TiNbIr2SiGe (P3m1), 1 + 1 superlattice; PET-OMat-S (machine-learned potential); elastic Debye temperature 377.3 K
Ag₂HgPd₄Zn (Pmma, orthorhombic), SL with (m, n) = (2, 2); PBEsol; energy of formation -0.24 eV per atom
Al₂As₃Ga₂P (Pmm2, orthorhombic); r2SCAN; volume 22.2 Å³ per atom
CrMoNi (Imma, orthorhombic); PET-OMat-S (machine-learned potential); volume 12.6 Å³ per atom
Hf₂Sn (I4/mmm, tetragonal); HSEsol; calculated band gap 0.00 eV
CrNV (P31m, trigonal), SL with (m, n) = (1, 1); PET-OMat-S (machine-learned potential); bulk modulus 262 GPa
PbSnZr₆ (P-3m1, trigonal), SL with (m, n) = (2, 2); r2SCAN; density of states within about 0.4 eV of the Fermi level 0.896 states/eV per atom
CuTa₅ (P4/mmm, tetragonal); HSE06; energy of formation 0.07 eV per atom